We ran GGA-PBE on Sb$_{4}$Ga$_{2}$PNAs$_{4}$ in C222, No. 21 and found that its D(E) averaged from about 0.4 eV below to about 0.4 eV above E$_{F}$ is 0.443 states/eV per atom.
We ran r²SCAN on CrNi$_{3}$Tl$_{2}$Se$_{4}$ in P$\bar{4}$m2, No. 115 (+1% uniaxial strain along [001]) (remark: doubtful) and found that its D(E) averaged from about 0.2 eV below to about 0.2 eV above E$_{F}$ is 0.942 states/eV per atom, its spin polarization around the Fermi energy is 19.05 % and its max. atomic spin moment m$_{s}$ is 3.330 μB.
When BaMgHfZrO$_{6}$ in I$\bar{4}$, No. 82 is calculated with mBJ, the reciprocal of the direction-averaged inverse hole effective mass is 1.524 m₀.
When MnFe$_{2}$ in P$\bar{3}$m1, No. 164 (-2% biaxial strain in the (0001) plane) is calculated with GGA-PBEsol (remark: doubtful), the E$_{strained}$ − E$_{unstrained}$ is 14.44 meV per atom.